DFT results

Mo3Al [Pm-3n], Cr3Si-type structure, in shear on (011) along [100], other stresses relaxed
functional: r2SCAN
shear modulus (at small strain): 112 GPa

Al3Sc [Pm-3m], L1₂, sheared along [001] on (110), normal and other shear stresses relaxed
functional: r2SCAN
shear modulus (at small strain): 87 GPa

BeTe [F-43m], in shear on (111) along [11-2], other stresses relaxed
functional: r2SCAN
shear modulus (at small strain): 36 GPa